Computed values

Q: What does r²SCAN+rVV10 give for the reaction Br* + H* → HBr(g) (recombinative desorption) at an adatom and the nearest rest atom (Ge-Br and Ge-H) on Ge(111)-2×2 with adatoms, otherwise clean (slab model with a 1.66 nm² lateral cell)?
A: The zero-point correction to the reaction energy (to the separated products) is -0.07 eV.

Q: What does r²SCAN on HSE06 geometries give for Co incorporated on the Ti sublattice in rutile (TiO2) (charge +1, spin 1, about C1 symmetry, nucleus: Ti with 6 O at 1.82 to 2.17 Å, 2.17 Å from the atom with the most spin) (remark: this charge is never the stable one)?
A: The net spin on the atom (in its Voronoi cell) is -0.014 electrons.

Q: What does DD-PBE0 give for the V_O+H complex in a-InHfO with In:Hf = 5:1 (Fermi level at the CB minimum, reservoirs ½O2 and ½H2) (remark: a learned potential made the glass; not checked against measurements)?
A: The standard deviation over sites of the formation energy (charge +1) is 0.37 eV.

Q: What does ωB97M-V with measured sublimation enthalpies and rev-vdW-DF2's formation energy of the solid give for the reaction Nb(CH3O)5(g) + 2 SiCl4(g) + 3/2 H2(g) → NbSi2(s) + 5 HCHO(g) + 8 HCl(g) (remark: this method missed its lab check)?
A: The reaction enthalpy at 298 K is 11.98 eV.